O solute at the bcc Mo Σ7 (321)[-111] STGB, interstitial solute, areal density 1.08 nm⁻² | LAK + Landauer transport (remark: the same calculation in r2SCAN missed its lab check on pure metals' clean boundaries; may not be converged) | specific resistance added to the clean boundary's: 0.047 fΩ m² | specific resistance: 0.849 fΩ m² | mean electron reflection probability: 49.3 % | Landauer conductance per area: 0.5810 ×10¹⁵ S/m²
Al substituting for Rh at the asymmetric 52.2° grain boundary (3 -4 0)/(2 -11 10) (Σ75) in CsCl-type RhAl, lowest arrangement found, 6.01 antisite atoms per nm² | PBEsol + Landauer transport (remark: the same calculation in r2SCAN missed its lab check on pure metals' clean boundaries; includes any change in the boundary's own structure) | specific resistance added to the clean boundary's: -0.66 fΩ m²
carbon incorporated interstitially at the asymmetric Σ75 (3 -4 0)/(2 -11 10) interface between CsCl-type RuAl grains misoriented by 52.2°, site ranked 2 of 125 by stability with a machine-learned interatomic potential (1 = most stable), 0.75 solute atoms/nm² | LAK + Landauer transport (remark: the same calculation in r2SCAN missed its lab check on pure metals' clean boundaries) | specific resistance added to the clean boundary's: 0.126 fΩ m² | specific resistance: 1.54 fΩ m² | mean electron reflection probability (incident from the (3 -4 0) grain): 67.5 % | mean electron reflection probability (incident from the (2 -11 10) grain): 67.7 % | Landauer conductance per area: 0.4392 ×10¹⁵ S/m²
Zn at the Σ3 (111)[1-10] symmetric tilt grain boundary (coherent twin) in fcc Cu, substituting for Cu, 3.01 solute atoms per nm² | r²SCAN + Landauer transport (remark: this method missed its lab check on pure metals' clean boundaries; the solute hardly binds there; the solute's site lies off the boundary plane; may not be converged) | specific resistance added to the clean boundary's: 0.0031 fΩ m² | specific resistance: 0.0282 fΩ m² | mean electron reflection probability: 3.05 % | Landauer conductance per area: 1.082 ×10¹⁵ S/m²
Mg at the Σ3 (112)[1-10] symmetric tilt grain boundary in fcc Al, substituting for Al, 2.56 solute atoms per nm² | r²SCAN + Landauer transport (remark: this method missed its lab check on pure metals' clean boundaries; the solute changed the boundary's structure; may not be converged) | specific resistance added to the clean boundary's: 0.006 fΩ m² | specific resistance: 0.345 fΩ m² | mean electron reflection probability: 32.8 % | Landauer conductance per area: 0.9507 ×10¹⁵ S/m²
C at the symmetric (11-21)[1-100] tilt GB in Ru (hcp), interstitial solute, areal density 4.77 nm⁻² | LAK + Landauer transport (remark: the same calculation in r2SCAN missed its lab check on pure metals' clean boundaries) | specific resistance added to the clean boundary's: 0.255 fΩ m² | specific resistance: 0.654 fΩ m² | mean electron reflection probability: 50.7 % | Landauer conductance per area: 0.7758 ×10¹⁵ S/m²
Si at the [1-10]-tilt Σ11 (113) symmetric grain boundary in fcc Rh, substitutional (Rh replaced), solute loading 1.19 atoms per nm² | PBEsol + Landauer transport (remark: the same calculation in r2SCAN missed its lab check on pure metals' clean boundaries; may not be converged) | specific resistance added to the clean boundary's: 0.055 fΩ m² | specific resistance: 0.256 fΩ m² | mean electron reflection probability: 37.6 % | Landauer conductance per area: 1.466 ×10¹⁵ S/m²
CsCl-type NiAl Σ3 (111)[1-10] symmetric tilt boundary with interstitial N, segregant areal density 1.76 nm^-2 | PBEsol + Landauer transport (remark: the same calculation in r2SCAN missed its lab check on pure metals' clean boundaries; may not be converged) | specific resistance added to the clean boundary's: 0.134 fΩ m² | specific resistance: 0.814 fΩ m² | mean electron reflection probability: 46.9 % | Landauer conductance per area: 0.5760 ×10¹⁵ S/m²
N occupying an interstitial site at the (101) twin boundary of C54-structured TiSi2, 1.24 solute atoms per nm², with a the shortest axis and c the longest | r²SCAN + Landauer transport (remark: this method missed its lab check on pure metals' clean boundaries; may not be converged) | specific resistance added to the clean boundary's: 0.215 fΩ m² | specific resistance: 1.20 fΩ m² | mean electron reflection probability: 43.5 % | Landauer conductance per area: 0.3636 ×10¹⁵ S/m²
tin replacing molybdenum at a (112)[1-10] symmetrical tilt boundary in C11b MoSi2, segregant areal density 1.22 nm^-2 | LAK + Landauer transport (remark: the same calculation in r2SCAN missed its lab check on pure metals' clean boundaries; may not be converged; sensitive to the cell, as the crystal has few channels) | specific resistance added to the clean boundary's: -5.6 fΩ m² | specific resistance: 10.7 fΩ m² | mean electron reflection probability: 55.5 % | Landauer conductance per area: 0.05173 ×10¹⁵ S/m²
interstitial F at the Σ9 (221)[1-10] symmetric tilt grain boundary in fluorite CoSi2, segregant areal density 2.36 nm^-2 | r²SCAN + Landauer transport (remark: this method missed its lab check on pure metals' clean boundaries; the solute changed the boundary's structure; may not be converged) | specific resistance added to the clean boundary's: 0.050 fΩ m² | specific resistance: 2.04 fΩ m² | mean electron reflection probability: 62.3 % | Landauer conductance per area: 0.3059 ×10¹⁵ S/m²
F at the [1-10]-tilt Σ11 (113) symmetric grain boundary in fcc Ir, substitutional (Ir replaced), solute loading 1.17 atoms per nm² | PBEsol with spin–orbit coupling + Landauer transport (remark: the same calculation in r2SCAN missed its lab check on pure metals' clean boundaries; may not be converged) | specific resistance added to the clean boundary's: 0.073 fΩ m² | specific resistance: 0.405 fΩ m² | mean electron reflection probability: 44.0 % | Landauer conductance per area: 1.087 ×10¹⁵ S/m²
Cu_Sc substitution at the Σ5 (310)[001] STGB in Cu3Au-type Al3Sc, segregant areal density 0.95 nm^-2 | PBEsol + Landauer transport (remark: the same calculation in r2SCAN missed its lab check on pure metals' clean boundaries; may not be converged) | specific resistance added to the clean boundary's: 0.31 fΩ m² | specific resistance: 2.07 fΩ m² | mean electron reflection probability: 54.6 % | Landauer conductance per area: 0.2639 ×10¹⁵ S/m²
(110)-twinned MnP-type NiSi with Si replaced by Co at the twin boundary, segregant areal density 1.47 nm^-2 | LDA + Landauer transport (remark: the same calculation in r2SCAN missed its lab check on pure metals' clean boundaries; the functionals differ widely on the added resistance; what a magnetic solute adds depends strongly on the functional; may not be converged) | specific resistance added to the clean boundary's: 0.28 fΩ m² | specific resistance: 1.42 fΩ m² | mean electron reflection probability: 46.8 % | Landauer conductance per area: 0.3300 ×10¹⁵ S/m²
B at the Σ9 symmetric tilt GB in bcc W with boundary plane (114) and tilt axis [1-10], interstitial solute, areal density 1.17 nm⁻² | PBEsol with spin–orbit coupling + Landauer transport (remark: the same calculation in r2SCAN missed its lab check on pure metals' clean boundaries; may not be converged) | specific resistance added to the clean boundary's: -0.030 fΩ m² | specific resistance: 1.57 fΩ m² | mean electron reflection probability: 55.9 % | Landauer conductance per area: 0.3563 ×10¹⁵ S/m²
P on the Al site at the (101)[010] symmetric tilt grain boundary of θ-CuAl2, segregant areal density 1.08 nm^-2 | r²SCAN + Landauer transport (remark: this method missed its lab check on pure metals' clean boundaries; a lower structure of the clean boundary exists; may not be converged) | specific resistance added to the clean boundary's: 0.107 fΩ m² | specific resistance: 0.775 fΩ m² | mean electron reflection probability: 43.1 % | Landauer conductance per area: 0.5560 ×10¹⁵ S/m²